First-principles data

HSE06 on r2SCAN geometries predicts that an O atom (neighbours Ga at 1.92 Å (which has 4 O), Zn at 2.13 Å (4 O), Zn at 2.13 Å (4 O), In at 2.28 Å (4 O); 4.52 Å from the defect) at an O vacancy (charge +1; the missing O was bonded to 2 In, 1 Ga and 1 Zn; nearest metals Ga at 2.2 Å, Zn at 2.2 Å, In at 2.4 Å, In at 2.7 Å and In at 3.2 Å) in amorphous InGaZnO_x (In/Ga/Zn molar ratio 2/1/1) (remark: a learned potential made the glass; this form is never the stable one in HSE06) has a net s spin on the atom (in its PAW sphere) of 0.007 electrons and a net p spin on the atom (in its PAW sphere) of 0.044 electrons.

HSE06 on r2SCAN geometries predicts that an H atom (neighbours In at 1.86 Å (which has 4 O), In at 2.14 Å (5 O); nearest O at 2.56 and 2.70 Å) at an O vacancy with one H 2.6 Å away (charge 0; as H on metal; the missing O was bonded to 2 In and 1 Ga; the metals nearest to the vacant site are Ga at 1.9 Å, In at 2.3 Å, In at 2.3 Å, Ga at 3.0 Å and In at 3.4 Å) in amorphous In-Ga-O with In:Ga = 3:1 (remark: a learned potential made the glass; this form is never the stable one in HSE06) has a net s spin on the atom (in its PAW sphere) of 0.021 electrons.

HSE06 on r2SCAN geometries gives an O atom (neighbours Ga at 1.83 Å (which has 5 O), Zn at 1.92 Å (4 O), In at 2.08 Å (3 O); 4.94 Å from the defect) at an O vacancy holding one H (charge 0; as H on metal; the missing O was bonded to 2 Ga and 1 Zn; nearest metals Zn at 1.8 Å, Ga at 2.0 Å, Ga at 2.8 Å, Ga at 3.7 Å and Ga at 4.0 Å) in low-density a-InGaZnO₄ model with ρ = 5.24 g·cm⁻³ (remark: a learned potential made the glass; this form is never the stable one in HSE06) a net s spin on the atom (in its PAW sphere) of 0.009 electrons and a net p spin on the atom (in its PAW sphere) of 0.064 electrons.

LAK on r2SCAN geometries predicts that a Zn atom (neighbours O at 1.95, 1.99 and 2.01 Å; H at 1.74 Å; nearest metal Zn at 2.89 Å; 1.74 Å from the defect) at an O vacancy holding one H (charge 0; as H on metal; the missing O was bonded to 1 Ga and 2 Zn; nearest metals Ga at 1.6 Å, Zn at 1.9 Å, Zn at 1.9 Å, Zn at 2.9 Å and Ga at 3.2 Å) in amorphous Ga-Zn-O with Ga:Zn = 1:5 (remark: a learned potential made the glass; it may ionize in a larger cell; this form is never the stable one in HSE06) has a net s spin on the atom (in its PAW sphere) of -0.005 electrons, a net p spin on the atom (in its PAW sphere) of -0.001 electrons and a net d spin on the atom (in its PAW sphere) of 0.020 electrons.

LAK on r2SCAN geometries predicts that a Ga atom (neighbours O at 1.82, 1.84, 1.84 and 1.84 Å; nearest metal In at 2.97 Å; 4.52 Å from the defect) at an O vacancy (charge +1; the missing O was bonded to 2 Ga and 1 Zn; nearest metals Ga at 1.7 Å, Zn at 1.7 Å, Ga at 2.9 Å, Ga at 3.1 Å and Ga at 3.3 Å) in amorphous In-Ga-Zn oxide (In:Ga:Zn = 1:4:1) (remark: a learned potential made the glass; this form is never the stable one in HSE06) has a net s spin on the atom (in its PAW sphere) of 0.003 electrons, a net p spin on the atom (in its PAW sphere) of 0.003 electrons and a net d spin on the atom (in its PAW sphere) of 0.001 electrons.

LAK on r2SCAN geometries predicts that an In atom (neighbours O at 2.10, 2.15, 2.27, 2.29 and 2.38 Å; H at 2.02 Å; nearest metal In at 3.31 Å; 2.02 Å from the defect) at an O vacancy holding one H (charge 0; as H on metal; the missing O was bonded to 2 In and 2 Zn; nearest metals In at 1.6 Å, In at 2.1 Å, Zn at 2.3 Å, Zn at 3.1 Å and Zn at 3.5 Å) in amorphous InGaZnO_x (In/Ga/Zn molar ratio 5/1/6) (remark: a learned potential made the glass; it may ionize in a larger cell; this form is never the stable one in HSE06) has a net s spin on the atom (in its PAW sphere) of 0.001 electrons, a net p spin on the atom (in its PAW sphere) of 0.003 electrons and a net d spin on the atom (in its PAW sphere) of 0.002 electrons.

r2SCAN gives an In atom (neighbours O at 2.04, 2.04 and 2.15 Å; nearest metal Zn at 3.13 Å; 2.71 Å from the defect) with the most spin in its sphere at an O vacancy holding one H (charge 0; as H on metal; the missing O was bonded to 4 In; nearest metals In at 1.8 Å, In at 2.4 Å, In at 2.7 Å, In at 2.7 Å and Zn at 3.4 Å) in amorphous In-Zn-O with In:Zn = 5:1 (remark: a learned potential made the glass; it may ionize in a larger cell; this form is never the stable one in HSE06) a net s spin on the atom (in its PAW sphere) of 0.108 electrons, a net p spin on the atom (in its PAW sphere) of 0.090 electrons and a net d spin on the atom (in its PAW sphere) of 0.002 electrons.

HSE06 on r2SCAN geometries gives an O atom (neighbours Ga at 1.83 Å (which has 4 O), Ga at 1.87 Å (3 O), Ga at 1.95 Å (5 O); 3.24 Å from the defect) at an O vacancy holding one H (charge 0; as H on metal; the missing O was bonded to 3 Ga; nearest metals Ga at 1.9 Å, Ga at 1.9 Å, Ga at 2.5 Å, Ga at 3.3 Å and Ga at 3.5 Å) in amorphous In-Ga-O with In:Ga = 1:5 (remark: a learned potential made the glass; this form is never the stable one in HSE06) a net s spin on the atom (in its PAW sphere) of 0.006 electrons and a net p spin on the atom (in its PAW sphere) of 0.040 electrons.

LAK on r2SCAN geometries gives an H atom (neighbours Ga at 1.67 Å (which has 3 O), Ga at 1.79 Å (3 O); nearest O at 2.68 and 2.70 Å) at an O vacancy holding one H (charge 0; as H on metal; the missing O was bonded to 2 Ga and 1 Zn; nearest metals Ga at 1.9 Å, Ga at 2.0 Å, Zn at 3.4 Å, Ga at 3.7 Å and Ga at 3.7 Å) in amorphous Ga-Zn-O with Ga:Zn = 1:1 (remark: a learned potential made the glass; this form is never the stable one in HSE06) a net s spin on the atom (in its PAW sphere) of 0.001 electrons.

HSE06 on r2SCAN geometries gives a Zn atom (neighbours O at 1.90, 2.00, 2.02 and 2.09 Å; nearest metal Zn at 2.80 Å; 4.15 Å from the defect) at an O vacancy holding two H (charge +1; as H2; the missing O was bonded to 2 Ga and 2 Zn; nearest metals Ga at 2.2 Å, Ga at 2.3 Å, Zn at 2.3 Å, Zn at 2.4 Å and Zn at 3.4 Å) in amorphous Ga-Zn-O with Ga:Zn = 2:1 (remark: a learned potential made the glass; this form is never the stable one in HSE06) a net s spin on the atom (in its PAW sphere) of 0.002 electrons, a net p spin on the atom (in its PAW sphere) of 0.001 electrons and a net d spin on the atom (in its PAW sphere) of 0.001 electrons.

HSE06 on r2SCAN geometries predicts that an In atom (neighbours O at 2.04, 2.07, 2.13 and 2.15 Å; nearest metal Zn at 3.14 Å; 2.51 Å from the defect) at an O vacancy with one H 4.2 Å away (charge 0; as H on metal; the missing O was bonded to 1 In and 2 Ga; the metals nearest to the vacant site are In at 1.9 Å, Zn at 2.0 Å, In at 2.4 Å, In at 2.5 Å and Ga at 3.4 Å) in amorphous InGaZnO_x (In/Ga/Zn molar ratio 4/1/1) (remark: a learned potential made the glass; the structure isn't a minimum in HSE06; this form is never the stable one in HSE06) has a net s spin on the atom (in its PAW sphere) of -0.001 electrons, a net p spin on the atom (in its PAW sphere) of 0.000 electrons and a net d spin on the atom (in its PAW sphere) of 0.004 electrons.

HSE06 on r2SCAN geometries gives an In atom (neighbours O at 2.04, 2.09, 2.09 and 2.20 Å; H at 2.08 Å; nearest metal In at 3.16 Å; 2.08 Å from the defect) at an O vacancy holding one H (charge 0; as H on metal; the missing O was bonded to 3 In; nearest metals In at 2.0 Å, In at 2.1 Å, Ga at 2.4 Å, In at 2.6 Å and Ga at 3.1 Å) in amorphous InGaZnO_x (In/Ga/Zn molar ratio 2/3/1) (remark: a learned potential made the glass; it may ionize in a larger cell; this form is never the stable one in HSE06) a net s spin on the atom (in its PAW sphere) of 0.003 electrons, a net p spin on the atom (in its PAW sphere) of 0.002 electrons and a net d spin on the atom (in its PAW sphere) of 0.001 electrons.